Computed values

According to r²SCAN+D3(BJ), Zn₃BeS₄ (space group P4̄3m, cubic) (+1.6% uniaxial strain along [001]) has an energy relative to the unstrained cell of 1.057 meV/atom and a uniaxial stress, positive in tension of 1.204 GPa.